formula, symmetry, system, theory, remark, static dielectric constant κ, lab value
At1 Ca1 H1 O1, C2/m, -, DFT-PBEsol, -, 9.1, -
indium orthoniobate, C2/m, lattice fixed to that of GaNbO4, DFT-PBEsol, -, 19.6, -
Cd1 Ge1 Li2 S2 Se2, C2, -, DFT-PBEsol, -, 8.8, -
CaMg5Se6, C2/m, "+1% biaxial strain in the (100) plane, other dimensions held", DFT-PBEsol, -, 19.0, -
gallium orthoniobate, F-43m, -, DFT-PBEsol, -, 4.2, -
At3 K1 Rb2, P-3m1, -, DFT-r2SCAN, -, 5.2, -
F1 O3 Se1 Y1, P2_1/m, -0.75% [100] uniaxial strain, DFT-PBEsol, -, 8.5, -
Ba2InO3Br, P4/nmm, "+2% biaxial strain in the (001) plane, other dimensions held", DFT-r2SCAN, -, 28.2, -
Cd1 K1 Na1 S2 Se2 Si1, P1, -, DFT-r2SCAN, -, 11.7, -
Ba1 O3 Sr2, P-3m1, -, r2SCAN+D3(BJ), -, 23.3, -
Ca4 Se5 Sr2 Te1, C2, -, DFT-PBEsol, -, 12.5, -
Al2 O5 Si1, Cmcm, -, r2SCAN+D3(BJ), -, 11.0, "Al2 O5 Si1 (sillimanite, Pnma): static permittivity = 4.8 (radio frequency)"
Ag1 Ga2 Li1 Se4, I-42m, -, DFT-PBEsol, doubtful, 10.5, -
Mg3Zn2Te5, I-4m2, +2.25% uniaxial strain along [001], DFT-PBEsol, -, 9.4, -
Cu2 S3 Si1, Cmc2_1, +2% [100] uniaxial strain, DFT-r2SCAN, -, 9.6, -
Ba2Bi2O2TeS2, C2/m, -, DFT-PBEsol, -, 48.0, -
BeZn3S4, P-4m2, -, DFT-PBEsol, -, 8.7, -
scheelite-type lanthanum orthoarsenate, -, -, r2SCAN+D3(BJ)-ATM, -, 14.3, -
magnesium germanium diphosphide, I-42d, -, DFT-r2SCAN, -, 10.6, -
KScSe2, P-3m1, -, DFT-PBEsol, -, 15.5, -
Br2 Cd1 Cl2 Cs2, I4/mmm, -, r2SCAN+D3(BJ)-ATM, -, 6.8, -
KAlGeO4, I-4, -, DFT-r2SCAN, -, 5.5, -
H6 Ir1 Na1 Pb1, F-43m, -, DFT-PBEsol, -, 23.3, -
yttrium oxide fluoride, P2_1/c, -, DFT-r2SCAN, -, 9.9, -